- a shorted capacitor of polar (Pca21) ZrO2 (001) between W(110) electrodes, 8 cation planes thick, bcc W strained to fit the film, abrupt single-domain model, polarization counted from cubic fluorite, with 1/2 O removed and 1/2 N added for each outermost cation at its top interface: TASK on r2SCAN+rVV10 geometries (remark: not checked against measurements) difference between the polarities in the two interfaces' mean electron barrier (polarized up minus down) -0.27 eV